Simulation summary

According to HSE, sodium aluminum sulfate (space group C2/m) has a calculated least direct gap of 8.19 eV. According to HSE, Ba2Ca(PO4)2 (space group C2/m) has a calculated least direct gap of 5.65 eV. At the HSE level, scandium selenite (space group P6_3/m) shows a calculated least direct gap of 5.83 eV. According to HSE, orthorhombic Ba2SiO4 (space group Pnma) has a calculated least direct gap of 6.42 eV and a calculated band gap with spin-orbit coupling of 6.42 eV.